- Ag2Ca3Pd in P4/mmm, Au-for-Pd substitution, site fraction 1/4: vdW-DF-cx density of electronic states g(E) within roughly 0.4 eV on either side of the Fermi level 0.579 states/eV per atom
- CuGeP2, (110)-oriented slab, slab thickness of about 8 Å, indexed in the ordered cell, P atoms nearest the surface replaced with As: r2SCAN density of electronic states g(E) within roughly 0.2 eV on either side of the Fermi level 0.296 states/eV per atom
- Ni3RhSi2(010) surface in Pmc2_1, 6.9 Å thick: PBEsol specific surface energy 2.45 J/m2
- BiBr6Rh in C2, freestanding sheet, 1 monolayer: rVV10 enthalpy of formation -0.76 eV atom⁻¹